Computed values

G0W0@r2SCAN (with r2SCAN's spin-orbit coupling added) gives Li1 O6 Sb1 Sr3 (R-3c) a theoretical minimum direct band gap (G0W0+SOC) of 6.21 eV and a theoretical energy of the minimum direct gap above E_g in G₀W₀ with SO coupling of 0.35 eV.

DFT (PBE) gives disilver oxide (P-3m1) a magnetization M of 0.00 μB/atom.

G0W0@r2SCAN gives Br1 Ga1 Se1 (Pnnm) (start: r²SCAN) a lowest direct QP gap from one-shot GW starting from r2SCAN of 3.91 eV and an E_g,dir − E_g (G0W0 on r2SCAN) of 0.00 eV.

DFT (r2SCAN) gives KGeBr3 (P213) a shear modulus μ of 3 GPa and an E of 9 GPa.